Computed values

* TaSiGe2 (P-4m2): SCAN (remark: doubtful: it includes the strain energy of another functional's geometry) energy relative to the composition-weighted average of SiGe and TaGe in their F-43m forms 170.3 meV per atom